DFT results

bare Ir(111) surface, surface Ir atom (bonded to H and 9 Ir; level with the adsorbate-free surface's top heavy atom; one of 2 alike) beside reacted SiH(NMe2)3 (split into C6H18N3Si (on Ir) and H (on Ir)), surface concentration Γ = 0.98 nm⁻² | PBEsol ΔSCF on r2SCAN+rVV10 geometries (remark: its lab check passed, but had no case like this; other products may be lower) | core-level Ir 4f7/2 binding energy (from the Fermi level, calibrated to one measured line): 60.35 eV | core-level Ir 4f7/2 binding-energy shift (relative to the substrate's own line): -0.46 eV